{"formula": "W₃MoS₃Te₅", "sg": "P1", "case": "neutral W vacancy defect (site 1 of 3), 24-site supercell, all Δμ = 0 relative to the elemental phases", "xc": "HSE", "remark": "doubtful: it includes the strain energy of another functional's geometry", "formation enthalpy [eV]": 3.39}
{"formula": "Ba₂Sr₂Ca₃", "sg": "R3̄m", "case": "neutral Sr antisite on the Ca site (next to 2 Ba and 6 Sr), 28-site supercell, all Δμ = 0 relative to the elemental phases", "xc": "r2SCAN+SOC", "remark": "doubtful: it includes the strain energy of another functional's geometry", "formation enthalpy [eV]": -0.05}
{"formula": "Sc₂Rh₅AlB₂", "sg": "P4/mbm", "case": "neutral Sc vacancy defect, 40-site supercell, all Δμ = 0 relative to the elemental phases", "xc": "LAK", "remark": "doubtful: it includes the strain energy of another functional's geometry", "formation enthalpy [eV]": 3.22}
{"formula": "TaW2Mo5", "sg": "I4/mmm", "case": "neutral Mo-on-W antisite, 32-atom cell, from the pure elements", "xc": "PET-MAD-S 1.6 (machine-learned potential)", "formation enthalpy [eV]": 0.02}
{"formula": "Sc₂Rh₃Ga", "sg": "P3̄m1", "case": "neutral Sc vacancy defect (site 1 of 3), 36-site supercell, all Δμ = 0 relative to the elemental phases", "xc": "r2SCAN+SOC", "remark": "doubtful: it includes the strain energy of another functional's geometry", "formation enthalpy [eV]": 3.74}
{"formula": "LaRh₆Si₃Sb", "sg": "P6̄m2", "case": "neutral Rh vacancy defect (4-fold site), 33-site supercell, all Δμ = 0 relative to the elemental phases", "xc": "TPSS", "remark": "doubtful: it includes the strain energy of another functional's geometry", "formation enthalpy [eV]": 1.32}
{"formula": "Nb5Ga2Sb", "sg": "I4/mcm", "case": "neutral Nb-on-Sb antisite, 32-atom cell, from the pure elements", "xc": "GGA-PBEsol", "formation enthalpy [eV]": 2.72}
{"formula": "La₂Zn₄SnGe₃", "sg": "P4̄m2", "case": "neutral La vacancy defect, 30-site supercell, all Δμ = 0 relative to the elemental phases", "xc": "optPBE-vdW", "remark": "doubtful: it includes the strain energy of another functional's geometry", "formation enthalpy [eV]": 2.19}